Calculated properties

We ran r²SCAN+rVV10 on non-crystalline Zr26.5Zn10.3O63.2 (remark: a learned potential made the glass) and found that its harmonic phonon specific heat at 100 K is 0.190 kJ/(kg K), its harmonic phonon specific heat at 150 K is 0.292 kJ/(kg K), its harmonic phonon specific heat at 200 K is 0.371 kJ/(kg K), its harmonic phonon specific heat at 250 K is 0.428 kJ/(kg K), its harmonic phonon specific heat at 300 K is 0.469 kJ/(kg K) and its harmonic phonon specific heat at 400 K is 0.520 kJ/(kg K).
We ran r²SCAN+rVV10 on amorphous Hf54Y46 oxide (remark: a learned potential made the glass; this method failed its lab check; its conductivities tend to be low) and found that its thermal conductivity (Allen-Feldman, 100 K) is 0.443 W/m·K, its thermal conductivity (Allen-Feldman, 150 K) is 0.609 W/m·K, its thermal conductivity (Allen-Feldman, 200 K) is 0.728 W/m·K, its thermal conductivity (Allen-Feldman, 250 K) is 0.811 W/m·K, its thermal conductivity (Allen-Feldman, 400 K) is 0.938 W/m·K and its thermal conductivity (Allen-Feldman, 500 K) is 0.976 W/m·K.